DFT results

HSE06 predicts that monoclinic Sr<sub>4</sub>Ga<sub>2</sub>SiGeN<sub>2</sub> (space group Pm) (remark: doubtful: it includes the strain energy of another functional's geometry) has an energy of mixing from Sr2GaGeN and Sr2GaSiN in the P21/m structure of 0.437 meV/atom.